Relaxed structures from a DFT study of the reaction Ge-H* + SiH2Cl2 → Ge-SiH2Cl* + HCl (ligand exchange on a hydrogen-ended surface) on Ge(100)-(2×1), with one H on each dimer atom

They can include metastable forms and reference structures, such as a clean host or a free molecule. Learned potentials proposed many of the starting structures, and made any amorphous part.

A slab (Cl2Ge56H26Si), relaxed in r2SCAN+rVV10 with the first 32 atoms held:
85
Lattice="11.3135 0 0 0 11.3135 0 0 0 27.5" pbc="T T F"
H 3.677 0.849 6.007
H 9.331 0.846 6
H 4.808 1.98 6.007
H 10.467 1.982 6
H 0.846 3.674 6
H 6.505 3.677 6.007
H 1.982 4.811 6
H 7.637 4.808 6.007
H 3.674 6.503 6
H 9.334 6.505 6.007
H 4.811 7.639 6
H 10.465 7.637 6.007
H 0.849 9.334 6.007
H 6.503 9.331 6
H 1.98 10.465 6.007
H 7.639 10.467 6
Ge 2.828 0 6.937
Ge 8.485 0 6.937
Ge 0 2.828 6.937
Ge 5.657 2.828 6.937
Ge 2.828 5.657 6.937
Ge 8.485 5.657 6.937
Ge 0 8.485 6.937
Ge 5.657 8.485 6.937
Ge 1.414 1.414 8.352
Ge 7.071 1.414 8.352
Ge 4.243 4.243 8.352
Ge 9.899 4.243 8.352
Ge 1.414 7.071 8.352
Ge 7.071 7.071 8.352
Ge 4.243 9.899 8.352
Ge 9.899 9.899 8.352
Ge 11.29 0.022 9.756
Ge 8.507 2.805 9.757
Ge 2.807 2.85 9.758
Ge 0.021 5.635 9.758
Ge 5.636 5.679 9.757
Ge 2.852 8.464 9.757
Ge 8.463 8.507 9.759
Ge 5.679 11.291 9.759
Ge 4.243 1.414 11.085
Ge 7.071 4.242 11.081
Ge 9.899 7.071 11.087
Ge 1.413 9.899 11.08
Ge 9.895 1.41 11.252
Ge 1.413 4.242 11.253
Ge 4.247 7.076 11.252
Ge 7.072 9.9 11.257
Ge 2.825 -0.001 12.443
Ge 5.66 2.828 12.445
Ge 8.483 5.655 12.446
Ge 0.002 8.487 12.446
Ge 11.307 2.824 12.706
Ge 2.833 5.661 12.704
Ge 5.661 8.486 12.72
Ge 8.484 11.311 12.721
Ge 1.486 1.33 13.995
Ge 6.99 1.5 14.01
Ge 4.328 4.17 13.992
Ge 9.815 4.317 13.997
Ge 7.157 6.986 14.011
Ge 1.341 7.153 13.996
Ge 9.985 9.814 14.01
Ge 4.157 9.985 14.004
Ge 5.098 0.559 15.243
Ge 3.339 2.319 15.242
Ge 10.8 6.17 15.247
Ge 7.953 3.362 15.271
Ge 6.185 5.126 15.268
Ge 9.042 7.93 15.254
Ge 2.297 9.016 15.264
Ge 0.531 10.783 15.269
H 6.108 8.93 16.608
H 5.432 0.226 16.707
H 2.971 2.687 16.689
H 8.335 2.984 16.711
H 5.794 5.501 16.706
H 11.174 5.798 16.691
H 8.713 8.274 16.712
H 2.683 8.634 16.705
H 0.157 11.163 16.711
Si 6.281 9.269 18.035
Cl 7.798 10.628 18.232
H 5.062 9.832 18.639
Cl 6.763 7.558 19.044

A slab (Cl2Ge56H26Si), relaxed in r2SCAN+rVV10 with the first 32 atoms held:
85
Lattice="11.3135 0 0 0 11.3135 0 0 0 27.5" pbc="T T F"
H 3.677 0.849 6.007
H 9.331 0.846 6
H 4.808 1.98 6.007
H 10.467 1.982 6
H 0.846 3.674 6
H 6.505 3.677 6.007
H 1.982 4.811 6
H 7.637 4.808 6.007
H 3.674 6.503 6
H 9.334 6.505 6.007
H 4.811 7.639 6
H 10.465 7.637 6.007
H 0.849 9.334 6.007
H 6.503 9.331 6
H 1.98 10.465 6.007
H 7.639 10.467 6
Ge 2.828 0 6.937
Ge 8.485 0 6.937
Ge 0 2.828 6.937
Ge 5.657 2.828 6.937
Ge 2.828 5.657 6.937
Ge 8.485 5.657 6.937
Ge 0 8.485 6.937
Ge 5.657 8.485 6.937
Ge 1.414 1.414 8.352
Ge 7.071 1.414 8.352
Ge 4.243 4.243 8.352
Ge 9.899 4.243 8.352
Ge 1.414 7.071 8.352
Ge 7.071 7.071 8.352
Ge 4.243 9.899 8.352
Ge 9.899 9.899 8.352
Ge 11.291 0.021 9.759
Ge 8.508 2.803 9.756
Ge 2.807 2.851 9.758
Ge 0.022 5.638 9.758
Ge 5.634 5.678 9.758
Ge 2.848 8.463 9.758
Ge 8.463 8.508 9.759
Ge 5.682 11.291 9.756
Ge 4.247 1.414 11.08
Ge 7.07 4.237 11.079
Ge 9.901 7.074 11.087
Ge 1.411 9.898 11.086
Ge 9.897 1.412 11.255
Ge 1.414 4.245 11.252
Ge 4.239 7.071 11.252
Ge 7.073 9.901 11.255
Ge 5.658 2.826 12.448
Ge 8.487 5.649 12.435
Ge 2.835 11.311 12.437
Ge 11.308 8.491 12.458
Ge 8.485 0 12.722
Ge 0.001 2.829 12.708
Ge 2.826 5.659 12.716
Ge 5.654 8.486 12.707
Ge 1.501 1.331 13.984
Ge 6.987 1.495 14.011
Ge 4.324 4.16 14.002
Ge 9.818 4.323 14
Ge 7.151 6.982 13.98
Ge 1.33 7.156 14.01
Ge 9.98 9.825 14.027
Ge 4.16 9.981 14.002
Ge 9.005 7.94 15.246
Ge 5.12 0.531 15.264
Ge 3.355 2.296 15.254
Ge 7.954 3.364 15.261
Ge 6.189 5.129 15.254
Ge 10.778 6.185 15.264
Ge 2.297 9.022 15.266
Ge 0.544 10.797 15.262
H 5.485 0.153 16.71
H 2.969 2.671 16.696
H 8.334 2.998 16.707
H 5.816 5.517 16.696
H 11.148 5.805 16.708
H 8.568 8.272 16.681
H 2.679 8.646 16.709
H 0.207 11.223 16.696
Cl 8.623 11.236 17.793
Cl 10.906 8.905 18.629
H 8.069 8.721 19.075
Si 9.113 9.758 19.118
H 9.25 10.367 20.452

A slab (Cl2Ge56H26Si), relaxed in r2SCAN+rVV10 with the first 32 atoms held:
85
Lattice="11.3135 0 0 0 11.3135 0 0 0 27.5" pbc="T T F"
H 3.677 0.849 6.007
H 9.331 0.846 6
H 4.808 1.98 6.007
H 10.467 1.982 6
H 0.846 3.674 6
H 6.505 3.677 6.007
H 1.982 4.811 6
H 7.637 4.808 6.007
H 3.674 6.503 6
H 9.334 6.505 6.007
H 4.811 7.639 6
H 10.465 7.637 6.007
H 0.849 9.334 6.007
H 6.503 9.331 6
H 1.98 10.465 6.007
H 7.639 10.467 6
Ge 2.828 0 6.937
Ge 8.485 0 6.937
Ge 0 2.828 6.937
Ge 5.657 2.828 6.937
Ge 2.828 5.657 6.937
Ge 8.485 5.657 6.937
Ge 0 8.485 6.937
Ge 5.657 8.485 6.937
Ge 1.414 1.414 8.352
Ge 7.071 1.414 8.352
Ge 4.243 4.243 8.352
Ge 9.899 4.243 8.352
Ge 1.414 7.071 8.352
Ge 7.071 7.071 8.352
Ge 4.243 9.899 8.352
Ge 9.899 9.899 8.352
Ge 11.291 0.021 9.758
Ge 8.508 2.804 9.757
Ge 2.806 2.851 9.758
Ge 0.022 5.636 9.758
Ge 5.633 5.679 9.758
Ge 2.849 8.463 9.758
Ge 8.464 8.507 9.758
Ge 5.681 11.291 9.757
Ge 4.245 1.415 11.081
Ge 7.069 4.24 11.08
Ge 9.901 7.073 11.086
Ge 1.413 9.899 11.085
Ge 9.899 1.412 11.254
Ge 1.414 4.245 11.254
Ge 4.24 7.071 11.253
Ge 7.073 9.9 11.255
Ge 2.832 0 12.44
Ge 5.657 2.828 12.445
Ge 8.484 5.653 12.439
Ge 11.312 8.488 12.453
Ge 8.486 0 12.719
Ge 0.001 2.828 12.709
Ge 2.827 5.658 12.718
Ge 5.655 8.486 12.71
Ge 1.502 1.334 13.993
Ge 6.987 1.497 14.004
Ge 4.325 4.159 14.004
Ge 9.813 4.319 13.997
Ge 7.147 6.981 13.991
Ge 1.332 7.158 14.012
Ge 9.984 9.821 14.017
Ge 4.162 9.984 14
Ge 5.125 0.531 15.264
Ge 3.359 2.296 15.261
Ge 7.953 3.359 15.263
Ge 6.188 5.124 15.262
Ge 10.776 6.181 15.256
Ge 9.006 7.944 15.251
Ge 2.303 9.024 15.266
Ge 0.541 10.794 15.263
H 5.503 0.151 16.705
H 2.975 2.673 16.702
H 8.336 2.982 16.704
H 5.813 5.509 16.703
H 11.147 5.795 16.701
H 8.603 8.307 16.694
H 2.687 8.65 16.708
H 0.177 11.197 16.701
H 11.27 8.561 17.308
Si 10.813 8.484 18.707
H 9.982 7.296 18.969
Cl 9.721 10.157 19.127
Cl 1.155 8.411 19.898

A slab (Cl2Ge56H26Si), relaxed in r2SCAN+rVV10 with the first 32 atoms held:
85
Lattice="11.3135 0 0 0 11.3135 0 0 0 27.5" pbc="T T F"
H 3.677 0.848 6.007
H 9.331 0.846 6
H 4.808 1.98 6.007
H 10.467 1.982 6
H 0.846 3.674 6
H 6.505 3.677 6.007
H 1.982 4.811 6
H 7.637 4.808 6.007
H 3.674 6.503 6
H 9.334 6.505 6.007
H 4.811 7.639 6
H 10.465 7.637 6.007
H 0.848 9.334 6.007
H 6.503 9.331 6
H 1.98 10.465 6.007
H 7.639 10.467 6
Ge 2.828 0 6.937
Ge 8.485 0 6.937
Ge 0 2.828 6.937
Ge 5.657 2.828 6.937
Ge 2.828 5.657 6.937
Ge 8.485 5.657 6.937
Ge 0 8.485 6.937
Ge 5.657 8.485 6.937
Ge 1.414 1.414 8.352
Ge 7.071 1.414 8.352
Ge 4.243 4.243 8.352
Ge 9.899 4.243 8.352
Ge 1.414 7.071 8.352
Ge 7.071 7.071 8.352
Ge 4.243 9.899 8.352
Ge 9.899 9.899 8.352
Ge 11.292 0.022 9.757
Ge 2.806 2.85 9.758
Ge 8.507 2.807 9.757
Ge 0.021 5.635 9.758
Ge 5.635 5.68 9.758
Ge 2.852 8.463 9.758
Ge 8.462 8.507 9.758
Ge 5.679 11.29 9.758
Ge 4.242 1.412 11.083
Ge 7.071 4.244 11.082
Ge 9.897 7.07 11.083
Ge 1.416 9.9 11.082
Ge 9.9 1.415 11.252
Ge 1.413 4.241 11.253
Ge 4.244 7.073 11.254
Ge 7.07 9.899 11.255
Ge 5.657 2.829 12.439
Ge 8.483 5.657 12.447
Ge 0.001 8.485 12.44
Ge 2.829 11.312 12.447
Ge 8.486 0.001 12.712
Ge -0.001 2.827 12.714
Ge 2.829 5.657 12.709
Ge 5.657 8.486 12.719
Ge 1.495 1.329 14.003
Ge 6.99 1.501 13.997
Ge 4.326 4.161 13.995
Ge 9.815 4.324 14.003
Ge 7.151 6.986 14.009
Ge 1.333 7.154 13.995
Ge 9.987 9.819 13.997
Ge 4.158 9.98 14.009
Ge 9.028 7.95 15.25
Ge 5.122 0.543 15.25
Ge 3.355 2.304 15.257
Ge 7.951 3.362 15.263
Ge 6.182 5.123 15.264
Ge 10.79 6.184 15.257
Ge 2.295 9.01 15.264
Ge 0.533 10.779 15.265
H 5.505 0.191 16.699
H 2.986 2.679 16.702
H 8.328 2.979 16.704
H 5.788 5.492 16.702
H 11.165 5.814 16.702
H 8.677 8.334 16.699
H 2.665 8.616 16.702
H 5.749 8.579 16.668
H 0.15 11.156 16.706
Si 6.128 8.955 18.045
H 7.168 9.995 18.092
Cl 6.822 7.292 19.009
Cl 4.467 9.648 19.012

A slab (ClGe56H25Si), relaxed in r2SCAN+rVV10 with the first 32 atoms held:
83
Lattice="11.3135 0 0 0 11.3135 0 0 0 27.5" pbc="T T F"
H 3.677 0.849 6.007
H 9.331 0.846 6
H 4.808 1.98 6.007
H 10.467 1.982 6
H 0.846 3.674 6
H 6.505 3.677 6.007
H 1.982 4.811 6
H 7.637 4.808 6.007
H 3.674 6.503 6
H 9.334 6.505 6.007
H 4.811 7.639 6
H 10.465 7.637 6.007
H 0.849 9.334 6.007
H 6.503 9.331 6
H 1.98 10.465 6.007
H 7.639 10.467 6
Ge 2.828 0 6.937
Ge 8.485 0 6.937
Ge 0 2.828 6.937
Ge 5.657 2.828 6.937
Ge 2.828 5.657 6.937
Ge 8.485 5.657 6.937
Ge 0 8.485 6.937
Ge 5.657 8.485 6.937
Ge 1.414 1.414 8.352
Ge 7.071 1.414 8.352
Ge 4.243 4.243 8.352
Ge 9.899 4.243 8.352
Ge 1.414 7.071 8.352
Ge 7.071 7.071 8.352
Ge 4.243 9.899 8.352
Ge 9.899 9.899 8.352
Ge 11.292 0.022 9.759
Ge 2.806 2.85 9.758
Ge 8.508 2.804 9.755
Ge 0.023 5.635 9.757
Ge 5.634 5.681 9.758
Ge 2.85 8.464 9.757
Ge 8.462 8.508 9.758
Ge 5.678 11.292 9.758
Ge 4.241 1.412 11.085
Ge 7.069 4.239 11.076
Ge 9.9 7.071 11.082
Ge 1.417 9.901 11.086
Ge 9.898 1.413 11.253
Ge 1.415 4.243 11.253
Ge 4.244 7.077 11.255
Ge 7.069 9.899 11.255
Ge 5.655 2.83 12.441
Ge 8.487 5.65 12.434
Ge 0 8.485 12.445
Ge 2.833 11.309 12.452
Ge 8.479 0.002 12.715
Ge 0 2.827 12.71
Ge 2.829 5.661 12.71
Ge 5.655 8.49 12.722
Ge 1.494 1.332 13.999
Ge 6.983 1.501 14.001
Ge 4.325 4.166 13.996
Ge 9.814 4.322 13.997
Ge 7.155 6.978 13.986
Ge 1.337 7.16 14.002
Ge 9.98 9.819 14.002
Ge 4.166 9.988 14.024
Ge 5.119 0.554 15.27
Ge 3.351 2.311 15.253
Ge 7.953 3.36 15.258
Ge 6.189 5.125 15.259
Ge 10.787 6.185 15.252
Ge 9.013 7.946 15.258
Ge 2.298 9.019 15.272
Ge 0.531 10.784 15.264
H 5.49 0.225 16.722
H 2.972 2.692 16.694
H 8.333 2.982 16.7
H 5.814 5.495 16.702
H 11.153 5.813 16.701
H 2.664 8.636 16.716
H 0.152 11.165 16.706
Cl 6.19 8.678 17.374
Si 8.247 8.437 17.452
H 8.817 9.693 17.997
H 8.518 7.324 18.394

A slab (ClGe56H25Si), relaxed in r2SCAN+rVV10 with the first 32 atoms held:
83
Lattice="11.3135 0 0 0 11.3135 0 0 0 27.5" pbc="T T F"
H 3.677 0.849 6.007
H 9.331 0.846 6
H 4.808 1.98 6.007
H 10.467 1.982 6
H 0.846 3.674 6
H 6.505 3.677 6.007
H 1.982 4.811 6
H 7.637 4.808 6.007
H 3.674 6.503 6
H 9.334 6.505 6.007
H 4.811 7.639 6
H 10.465 7.637 6.007
H 0.849 9.334 6.007
H 6.503 9.331 6
H 1.98 10.465 6.007
H 7.639 10.467 6
Ge 2.828 0 6.937
Ge 8.485 0 6.937
Ge 0 2.828 6.937
Ge 5.657 2.828 6.937
Ge 2.828 5.657 6.937
Ge 8.485 5.657 6.937
Ge 0 8.485 6.937
Ge 5.657 8.485 6.937
Ge 1.414 1.414 8.352
Ge 7.071 1.414 8.352
Ge 4.243 4.243 8.352
Ge 9.899 4.243 8.352
Ge 1.414 7.071 8.352
Ge 7.071 7.071 8.352
Ge 4.243 9.899 8.352
Ge 9.899 9.899 8.352
Ge 11.291 0.023 9.758
Ge 8.507 2.808 9.758
Ge 2.806 2.85 9.759
Ge 0.021 5.634 9.757
Ge 5.635 5.678 9.759
Ge 2.854 8.462 9.755
Ge 8.462 8.507 9.758
Ge 5.678 11.291 9.757
Ge 4.243 1.413 11.083
Ge 7.071 4.243 11.087
Ge 9.897 7.069 11.084
Ge 1.421 9.901 11.077
Ge 9.898 1.417 11.253
Ge 1.412 4.244 11.254
Ge 4.242 7.071 11.256
Ge 7.068 9.899 11.254
Ge 2.828 0.001 12.446
Ge 5.659 2.823 12.444
Ge 0.013 8.479 12.431
Ge 8.481 5.661 12.453
Ge 8.482 0.002 12.71
Ge 11.311 2.832 12.715
Ge 2.828 5.655 12.714
Ge 5.653 8.489 12.718
Ge 1.494 1.333 14.002
Ge 6.987 1.494 14.009
Ge 4.327 4.157 13.996
Ge 9.811 4.326 14.009
Ge 7.144 6.99 14.013
Ge 1.332 7.155 14.004
Ge 9.988 9.81 13.971
Ge 4.156 9.984 14.007
Ge 5.121 0.533 15.267
Ge 3.358 2.299 15.259
Ge 7.948 3.36 15.268
Ge 6.178 5.121 15.27
Ge 10.779 6.192 15.264
Ge 9.016 7.965 15.262
Ge 2.293 9.019 15.266
Ge 0.524 10.78 15.252
H 5.49 0.157 16.712
H 2.98 2.681 16.7
H 8.33 2.979 16.708
H 5.776 5.475 16.707
H 11.153 5.827 16.711
H 2.668 8.642 16.708
H 0.132 11.158 16.692
H 7.941 10.221 17.224
Si 8.514 8.862 17.396
H 9.729 8.951 18.241
Cl 7.121 7.727 18.411

A slab (ClGe56H25Si), relaxed in r2SCAN+rVV10 with the first 32 atoms held:
83
Lattice="11.3135 0 0 0 11.3135 0 0 0 27.5" pbc="T T F"
H 3.677 0.849 6.007
H 9.331 0.846 6
H 4.808 1.98 6.007
H 10.467 1.982 6
H 0.846 3.674 6
H 6.505 3.677 6.007
H 1.982 4.811 6
H 7.637 4.808 6.007
H 3.674 6.503 6
H 9.334 6.505 6.007
H 4.811 7.639 6
H 10.465 7.637 6.007
H 0.849 9.334 6.007
H 6.503 9.331 6
H 1.98 10.465 6.007
H 7.639 10.467 6
Ge 2.828 0 6.937
Ge 8.485 0 6.937
Ge 0 2.828 6.937
Ge 5.657 2.828 6.937
Ge 2.828 5.657 6.937
Ge 8.485 5.657 6.937
Ge 0 8.485 6.937
Ge 5.657 8.485 6.937
Ge 1.414 1.414 8.352
Ge 7.071 1.414 8.352
Ge 4.243 4.243 8.352
Ge 9.899 4.243 8.352
Ge 1.414 7.071 8.352
Ge 7.071 7.071 8.352
Ge 4.243 9.899 8.352
Ge 9.899 9.899 8.352
Ge 11.292 0.021 9.759
Ge 2.807 2.85 9.758
Ge 8.508 2.803 9.755
Ge 0.023 5.635 9.757
Ge 5.634 5.681 9.757
Ge 2.85 8.464 9.758
Ge 8.463 8.508 9.759
Ge 5.678 11.292 9.758
Ge 4.241 1.412 11.085
Ge 7.069 4.238 11.076
Ge 9.901 7.071 11.083
Ge 1.416 9.901 11.086
Ge 9.898 1.412 11.253
Ge 1.415 4.243 11.253
Ge 4.244 7.077 11.254
Ge 7.069 9.899 11.255
Ge 5.655 2.83 12.441
Ge 8.487 5.648 12.433
Ge 0 8.486 12.447
Ge 2.833 11.309 12.452
Ge 8.479 0.002 12.716
Ge 0 2.825 12.709
Ge 2.831 5.661 12.709
Ge 5.655 8.491 12.721
Ge 1.494 1.331 13.999
Ge 6.983 1.501 14.003
Ge 4.326 4.167 13.996
Ge 9.814 4.32 13.995
Ge 7.156 6.978 13.985
Ge 1.339 7.16 14.001
Ge 9.98 9.82 14.006
Ge 4.166 9.988 14.023
Ge 10.789 6.184 15.247
Ge 5.118 0.554 15.271
Ge 3.351 2.311 15.252
Ge 7.952 3.361 15.259
Ge 6.189 5.126 15.259
Ge 9.014 7.944 15.258
Ge 2.3 9.018 15.272
Ge 0.532 10.784 15.266
H 5.486 0.225 16.723
H 2.971 2.692 16.693
H 8.333 2.984 16.701
H 5.814 5.499 16.702
H 11.154 5.812 16.696
H 2.666 8.637 16.717
H 0.154 11.164 16.709
Cl 6.226 8.715 17.411
Si 8.265 8.353 17.472
H 8.908 9.528 18.106
H 8.468 7.16 18.331

A slab (ClGe56H25Si), relaxed in r2SCAN+rVV10 with the first 32 atoms held:
83
Lattice="11.3135 0 0 0 11.3135 0 0 0 27.5" pbc="T T F"
H 3.677 0.848 6.007
H 9.331 0.846 6
H 4.808 1.98 6.007
H 10.467 1.982 6
H 0.846 3.674 6
H 6.505 3.677 6.007
H 1.982 4.811 6
H 7.637 4.808 6.007
H 3.674 6.503 6
H 9.334 6.505 6.007
H 4.811 7.639 6
H 10.465 7.637 6.007
H 0.848 9.334 6.007
H 6.503 9.331 6
H 1.98 10.465 6.007
H 7.639 10.467 6
Ge 2.828 0 6.937
Ge 8.485 0 6.937
Ge 0 2.828 6.937
Ge 5.657 2.828 6.937
Ge 2.828 5.657 6.937
Ge 8.485 5.657 6.937
Ge 0 8.485 6.937
Ge 5.657 8.485 6.937
Ge 1.414 1.414 8.352
Ge 7.071 1.414 8.352
Ge 4.243 4.243 8.352
Ge 9.899 4.243 8.352
Ge 1.414 7.071 8.352
Ge 7.071 7.071 8.352
Ge 4.243 9.899 8.352
Ge 9.899 9.899 8.352
Ge 11.292 0.021 9.759
Ge 2.807 2.85 9.758
Ge 8.508 2.804 9.755
Ge 0.023 5.635 9.757
Ge 5.634 5.681 9.758
Ge 2.85 8.464 9.758
Ge 8.462 8.508 9.759
Ge 5.678 11.292 9.758
Ge 4.241 1.412 11.085
Ge 7.069 4.239 11.076
Ge 9.901 7.071 11.082
Ge 1.416 9.901 11.086
Ge 9.897 1.412 11.253
Ge 1.415 4.243 11.253
Ge 4.244 7.077 11.254
Ge 7.068 9.899 11.255
Ge 5.655 2.83 12.44
Ge 8.487 5.649 12.433
Ge 0 8.486 12.446
Ge 2.833 11.309 12.452
Ge 8.479 0.002 12.715
Ge 0 2.826 12.709
Ge 2.83 5.662 12.709
Ge 5.655 8.49 12.722
Ge 1.494 1.332 13.999
Ge 6.983 1.501 14.001
Ge 4.326 4.167 13.995
Ge 9.814 4.322 13.995
Ge 7.156 6.979 13.985
Ge 1.338 7.16 14.002
Ge 9.98 9.819 14.003
Ge 4.166 9.988 14.024
Ge 5.118 0.555 15.27
Ge 3.351 2.311 15.251
Ge 7.952 3.361 15.257
Ge 6.19 5.126 15.258
Ge 10.788 6.184 15.25
Ge 9.014 7.945 15.258
Ge 2.298 9.019 15.272
Ge 0.531 10.784 15.265
H 5.488 0.225 16.721
H 2.971 2.694 16.692
H 8.335 2.982 16.698
H 5.815 5.498 16.701
H 11.155 5.811 16.698
H 2.666 8.636 16.715
H 0.152 11.166 16.707
Cl 6.2 8.692 17.379
Si 8.25 8.397 17.459
H 8.848 9.62 18.049
H 8.489 7.248 18.365

A slab (ClGe56H25Si), relaxed in r2SCAN+rVV10 with the first 32 atoms held:
83
Lattice="11.3135 0 0 0 11.3135 0 0 0 27.5" pbc="T T F"
H 3.677 0.848 6.007
H 9.331 0.846 6
H 4.808 1.98 6.007
H 10.467 1.982 6
H 0.846 3.674 6
H 6.505 3.677 6.007
H 1.982 4.811 6
H 7.637 4.808 6.007
H 3.674 6.503 6
H 9.334 6.505 6.007
H 4.811 7.639 6
H 10.465 7.637 6.007
H 0.848 9.334 6.007
H 6.503 9.331 6
H 1.98 10.465 6.007
H 7.639 10.467 6
Ge 2.828 0 6.937
Ge 8.485 0 6.937
Ge 0 2.828 6.937
Ge 5.657 2.828 6.937
Ge 2.828 5.657 6.937
Ge 8.485 5.657 6.937
Ge 0 8.485 6.937
Ge 5.657 8.485 6.937
Ge 1.414 1.414 8.352
Ge 7.071 1.414 8.352
Ge 4.243 4.243 8.352
Ge 9.899 4.243 8.352
Ge 1.414 7.071 8.352
Ge 7.071 7.071 8.352
Ge 4.243 9.899 8.352
Ge 9.899 9.899 8.352
Ge 11.291 0.022 9.758
Ge 8.508 2.805 9.757
Ge 2.806 2.85 9.758
Ge 0.021 5.636 9.758
Ge 5.635 5.679 9.758
Ge 2.852 8.463 9.757
Ge 8.462 8.508 9.759
Ge 5.679 11.291 9.758
Ge 4.243 1.413 11.083
Ge 7.07 4.24 11.081
Ge 9.897 7.071 11.085
Ge 1.416 9.9 11.081
Ge 9.899 1.414 11.254
Ge 1.412 4.243 11.254
Ge 4.244 7.071 11.253
Ge 7.07 9.901 11.255
Ge 2.829 -0.001 12.445
Ge 5.657 2.826 12.443
Ge 8.485 5.651 12.444
Ge 0.001 8.486 12.442
Ge 8.481 0.005 12.715
Ge 11.312 2.829 12.716
Ge 2.829 5.657 12.709
Ge 5.656 8.486 12.716
Ge 1.498 1.332 14.001
Ge 6.988 1.503 14.009
Ge 4.327 4.162 13.995
Ge 9.811 4.323 14.007
Ge 7.154 6.983 13.998
Ge 1.334 7.156 13.998
Ge 9.984 9.822 13.998
Ge 4.159 9.983 14.005
Ge 5.122 0.535 15.263
Ge 3.359 2.303 15.259
Ge 7.947 3.368 15.274
Ge 6.178 5.129 15.265
Ge 10.788 6.188 15.253
Ge 9.019 7.955 15.261
Ge 2.296 9.016 15.263
Ge 0.534 10.784 15.263
H 5.496 0.16 16.707
H 2.98 2.682 16.7
H 8.325 2.989 16.715
H 5.773 5.503 16.698
H 11.165 5.821 16.698
H 2.67 8.636 16.706
H 0.158 11.163 16.705
Si 8.443 8.409 17.514
H 7.153 9.133 17.625
H 9.497 9.175 18.221
Cl 8.228 6.596 18.485
